At the transition-state theory on ωB97M-V//r2SCAN+rVV10 level, the reaction O-[C3H9Si]* + LaCp3 → O-La(C5H5)2* + [C3H9Si]C5H5 (LaCp3 = tris(cyclopentadienyl)lanthanum) at a full inhibitor layer of (dimethylamino)trimethylsilane (bound by SiMe3(NMe2) + H* → SiC3H9* + C2H7N; 2.5 per nm²) on a-HfO$_2$ (6.7 OH/nm²) (1.19 nm² surface unit cell, gas-phase pressure of 10 Pa) (remark: not checked against measurements; one patch of a glass that a learned potential made; with estimated vibrations) shows a log10(k/s⁻¹) from the adsorbed state at 250 °C of -18.3.
According to transition-state theory on HSE06-D3(BJ)//r2SCAN+rVV10, the reaction Ru(tmm)(CO)3 → Ru(tmm)(CO)2* + CO (Ru(tmm)(CO)3 = tricarbonyl(trimethylenemethane)ruthenium) at a full inhibitor layer of (dimethylamino)trimethylsilane (bound by SiMe3(NMe2) + H* → SiC3H9* + C2H7N; 2.5 per nm²), less one molecule per cell, on α-cristobalite SiO2(101) with 4.9 single silanols per nm² (1.63 nm² cell, gas at 10 Pa) (remark: not checked against measurements; with estimated vibrations) has a log10(k/s⁻¹) from the adsorbed state at 250 °C of -4.7.